| crystal | space group | system | method | result | experimental value |
|---|---|---|---|---|---|
| Cs1 Rh1 Sn4 | I4/mcm, No. 140 | - | DFT (r2SCAN) | calculated density 6.10 g/cc; cohesion energy 3.50 eV/atom; DOS at the Fermi level 0.19 per eV per atom | - |
| PrMnCo4 | Cmmm | - | DFT (r2SCAN) | calculated density 7.81 g/cc; DOS at the Fermi level 0.66 per eV per atom | - |
| β-sodium metavanadate | Pnma, No. 62 | - | DFT (r2SCAN) | calculated density 2.96 g/cc; decomposition energy (negative if stable) 10 meV atom⁻¹; cohesion energy 5.35 eV/atom | density = 2.92 g/cm³ (β, metamunirite, calculated from unit cell, X-ray) |
| B2 LaIn | - | - | DFT (r2SCAN) | calculated density 6.79 g/cc; cohesion energy 3.81 eV/atom; DOS at the Fermi level 0.43 per eV per atom | - |
| Co3 Fe2 Th1 | P6/mmm, No. 191 | - | DFT (r2SCAN) | calculated density 9.81 g/cc; decomposition energy (negative if stable) 106 meV atom⁻¹; cohesion energy 4.99 eV/atom; DOS at the Fermi level 0.56 per eV per atom | - |
| Au3 Cu1 Fe4 O12 | Im$\bar{3}$, No. 204 | - | DFT (r2SCAN) | calculated density 8.45 g/cc; decomposition energy (negative if stable) 121 meV atom⁻¹; cohesion energy 4.21 eV/atom; DOS at the Fermi level 0.33 per eV per atom | - |
| Au1 Cs2 O4 Rh1 | Amm2, No. 38 | - | DFT (r2SCAN) | calculated density 5.32 g/cc; cohesion energy 3.67 eV/atom | - |
| Be2NBr | Pna21 | - | DFT (PBE) | calculated density 3.75 g/cc; decomposition energy (negative if stable) 235 meV atom⁻¹; cohesion energy 4.35 eV/atom | - |
| F8 La1 Nb1 | Cccm, No. 66 | - | DFT (r2SCAN) | calculated density 3.52 g/cc; decomposition energy (negative if stable) 53 meV atom⁻¹; cohesion energy 5.49 eV/atom | - |
| Al1 B2 Mn2 Pt1 Rh4 | P4/mbm, No. 127 | no spin | DFT (r2SCAN) | calculated density 10.64 g/cc; cohesion energy 5.08 eV/atom; DOS at the Fermi level 0.618 per eV per atom | - |
| MnS·H$_{2}$O | Pmmn, No. 59 | - | r2SCAN+rVV10 | calculated density 2.81 g/cc; cohesion energy 3.82 eV/atom | - |
| F6 Pr1 Tm1 | Fm$\bar{3}$m, No. 225 | - | DFT (PBE) | calculated density 3.92 g/cc; decomposition energy (negative if stable) 44 meV atom⁻¹ | - |